Simulation summary

crystal  symmetry  case  theory  remark  result
arsenolite (arsenic trioxide)  Fd-3m, #227  silicon on the arsenic site  the study of a defect in HSE06 (with r2SCAN+rVV10's lattice and size correction)  -  donor level below the CBM (HSE06) 3.74 eV; HSE06 acceptor ionisation energy of the defect, measured from the top of the valence band 4.07 eV; deepest defect transition level measured from the nearer of the VBM and CBM (HSE06) 1.69 eV
Bi3Te2S  P-3m1  I on Te's site  a hydrogen-like model (on r2SCAN+rVV10's band mass)  a hydrogen-like estimate  donor level below the CBM (HSE06) 0.00 eV; deepest defect transition level measured from the nearer of the VBM and CBM (HSE06) 0.00 eV